First-principles data

Within DFT (PBEsol), a neutral vacancy on the B sublattice in orthorhombic WB₄ (No. 71) (40-site supercell, μ_W at the W-rich limit) is found to have a formation energy of 2.2 eV. Cl replacing N in orthorhombic Hf₃AlN (No. 63) (1 of 6 replaced) was studied in DFT (PBE) (remark: doubtful: it includes the strain energy of another functional's geometry), where its substitution energy equals 3.4 eV. Within HSE06 hybrid DFT, the orthorhombic Na₂S (010) surface (No. 62) (10.8 Å thick) is found to have a calculated smallest direct gap of 2.718 eV. ScIn2Ga3Al6P12 (P1) was studied in GFN1-xTB (tight binding), where its bulk modulus equals 72 GPa. Experiment gives FeNi3 (Pm-3m) a = 3.552 Å (ordered Cu3Au type). awaruite (FeNi₃) was studied in DFT (PBEsol), where its density equals 9.077 g/cm³, its mean distance to the nearest neighbour equals 2.466 Å, its lattice constant a equals 3.488 Å, its mean distance from Fe to its 12 nearest neighbours equals 2.466 Å and its mean distance from Ni to its 12 nearest neighbours equals 2.466 Å. Within r2SCAN meta-GGA, rhombohedral ordered PdSe₀.₂₅S₁.₇₅ (No. 146) is found to have a density of states within about 0.4 eV of the Fermi level of 0.548 states/eV per atom. trigonal TaPt₃SSe₇ (No. 156) was studied in PBE+D3(BJ), where its density of states within about 0.4 eV of the Fermi level equals 0.328 states/eV per atom. trigonal Pb₂SnS₂Te (No. 156) was studied in DFT (PBE), where its formation energy equals -0.4 eV per atom. Within LAK, InScGaAlO6 (Cm) is found to have a mean electron effective mass of 0.36 electron masses. Within DFT (PBEsol), the tetragonal SrPdCdGa₂ (100) surface (No. 129) (6.6 Å thick) is found to have a mean distance to the nearest neighbour of 2.689 Å, a distance between the film's outermost nuclei of 4.434 Å and a shortest distance between two atoms of 2.465 Å. Within MACE-MPA-0 (machine-learned potential), diamond cubic Si (No. 227) is found to have a highest zone-centre vibration of the computed cell of 423.1 cm⁻¹. Within r2SCAN meta-GGA, the rhombohedral In₂GaAl₂As₅ (112̄0) surface (No. 160) (4.1 Å thick) is found to have a surface energy of 0.5 J/m². tetragonal BaCuTeF (No. 129) was studied in SevenNet-l3i5 (machine-learned potential), where its formation energy equals -2.0 eV per atom. orthorhombic HfTiCSi (No. 26) was studied in DFT (PBE), where its density of states within about 0.4 eV of the Fermi level equals 0.368 states/eV per atom. Within DFT (PBEsol), the trigonal Al₂NP (112̄0) surface (No. 156) (5.2 Å thick) is found to have a surface energy of 0.8 J/m². Within WC, tetragonal RuPtNi₄Si₆ (No. 121) (remark: doubtful: it includes the strain energy of another functional's geometry) is found to have an energy of mixing from PtNi2Si3 and RuNi2Si3 in the P-4m2 structure of -3.730 meV/atom.